Q: What does hybrid DFT (HSE06) give for a Rh interstitial defect (Rh_i) in corundum (Al2O3) (charge +2, spin 1/2, about Ci symmetry, nucleus: Al with 6 O at 1.82 to 1.99 Å, 3.73 Å from the atom with the most spin, mean of 2 alike) (remark: the isotropic part lacks core polarization)?
A: The principal ²⁷Al hyperfine value (smallest in size) is 5.69 MHz, the principal ²⁷Al hyperfine value (middle in size) is 5.98 MHz and the principal ²⁷Al hyperfine value (largest in size) is 9.17 MHz.